Computed values

crystal & space group & case & theory & remark & result \\
\hline
wurtzite AlN & P63mc & Re on Al's site, charge +2, spin 1, about C3v symmetry & PBEsol on HSE06 geometries & - & net spin on all the Al atoms 0.17 electrons; net spin on all the N atoms 0.56 electrons; net spin on all the Re atoms 1.27 electrons \\
Ge(100)-(2×1) with one Cl on each dimer atom and adsorbed NO & - & coverage 0.78 per nm², intact & r²SCAN+rVV10 & not checked against measurements; at best metastable, as a reacted form is lower in r2SCAN+rVV10 & adsorption energy (negative if bound) -0.15 eV \\